Simulation summary

With transition-state theory on ωB97M-V//r²SCAN+rVV10, we obtain for the reaction O-Mn(EtCp)* + H2O → O-Mn(OH)* + EtCpH (co-reactant's ligand exchange; following O-H* + Mn(EtCp)2 → O-Mn(EtCp)* + EtCpH; the grafted Mn is bonded to one O and one OH of the surface) on α-cristobalite SiO$_2$(101) with 4.9 single Si-OH groups per nm² (1.63 nm² supercell) (remark: r2SCAN+rVV10 missed its lab check on barriers; the products lie above the transition state) a log10(k/s⁻¹) from the adsorbed state at 300 °C of 5.1 and a log10(k/s⁻¹) from the adsorbed state at 400 °C of 6.2.